DFT results

According to DFT-PBEsol, antifluorite sodium selenide (+3% [001] uniaxial strain) has a theoretical band gap of 1.9 eV.

According to PBE0@PBE, Al2InN3 (P-3m1) has a theoretical band gap of 4.5 eV.

According to GFN1-xTB (tight binding), Ge2Si (I41/amd) (+1% biaxial strain in the (001) plane) has a theoretical band gap of 0.3 eV.

Measurements on RbCl (Fm-3m) find a band gap of 8.3 eV. At the GW (G0W0 from PBE) level, rock-salt RbCl (Fm-3m) shows a theoretical band gap of 7.8 eV.